DFT results

- Cs2CoSiO4 (Cmc2_1): r2SCAN+U largest atomic moment 2.47 μB, magnetisation 0.00 T, lead of parallel spins over the best other order -2 meV per magnetic atom